HSE06 at r²SCAN's lattice predicts that the Si_Al-H_i complex in aluminum arsenide (charge 0, C3v symmetry) has a bond length H-Si (at the defect, 64-site cell, one k-point) of 1.547 Å.